When RuPt15B16 [Cm] is calculated with r2SCAN meta-GGA, the atomic volume is 12 Å3/atom.